Calculated properties

According to PBE, Sr2ZrO4 in Pbam (-0.5% biaxial strain in the (010) plane) has a maximum distance from Sr to its first-shell neighbors of 3.022 Å and an out-of-plane strain normal to (010) of 0.536 %.
At the PBEsol level, BaSrZr2O6 in #38 (uniaxial strain ε = +0.75% along [010]) shows a maximum distance from Sr to its first-shell neighbors of 3.178 Å and a ⟨ε⊥⟩ of -0.205 %.
According to PBE, Ba2SrTi3O9 in Pm (+0.8% biaxial strain in the (001) plane) has a maximum distance from Sr to its first-shell neighbors of 3.018 Å and an out-of-plane strain normal to (001) of -1.197 %.
According to PBEsol, Sr2RuNbO6 in #12 (-1.6% (001) biaxial strain) has a maximum distance from Sr to its first-shell neighbors of 3.089 Å and an out-of-plane strain normal to (001) of 1.699 %.
At the PBEsol level, Ba3SrSn4O12 in #25 shows a maximum distance from Sr to its first-shell neighbors of 3.225 Å.
At the PBE level, SrPbHf2O6 in #25 shows a maximum distance from Sr to its first-shell neighbors of 3.157 Å.
According to PBEsol, BST50 in #8 (uniaxial strain ε = -0.5% along [100]) has a maximum distance from Sr to its first-shell neighbors of 2.862 Å.
At the PBEsol level, Sr2Ga3Al5 in #3 (pressurized to 2 GPa) shows a maximum distance from Sr to its first-shell neighbors of 3.546 Å and a change in cell volume of -3.177 %.
At the PBEsol level, SrHfBi2Sb2 in #39 (-1.5% (100) biaxial strain) shows a maximum distance from Sr to its first-shell neighbors of 3.661 Å and an out-of-plane strain normal to (100) of 1.551 %.
At the PBEsol level, SrPbTi2O6 in #25 (-1.5% (010) biaxial strain) shows a maximum distance from Sr to its first-shell neighbors of 2.873 Å and an out-of-plane strain normal to (010) of 0.997 %.
According to PBE, BaSrRu2O6 in #38 (uniaxial strain ε = +1% along [100]) has a maximum distance from Sr to its first-shell neighbors of 2.645 Å and a ⟨ε⊥⟩ of -0.331 %.
According to PBE, SrHgPBr in #25 has a maximum distance from Sr to its first-shell neighbors of 3.240 Å.
At the r2SCAN level, SrCaSi in #62 (+1% (001) biaxial strain) shows a maximum distance from Sr to its first-shell neighbors of 3.835 Å and an out-of-plane strain normal to (001) of -0.800 %.
According to r2SCAN, SrLuCuS3 in #63 has a maximum distance from Sr to its first-shell neighbors of 3.088 Å.
According to PBE, Sr2OI2 in Ibam (+1% biaxial strain in the (100) plane) has a maximum distance from Sr to its first-shell neighbors of 2.402 Å and an out-of-plane strain normal to (100) of -1.724 %.
At the PBE level, SrAg2Hg in #63 (uniaxial strain ε = +3.6% along [001]) shows a maximum distance from Sr to its first-shell neighbors of 4.238 Å and a ⟨ε⊥⟩ of -1.326 %.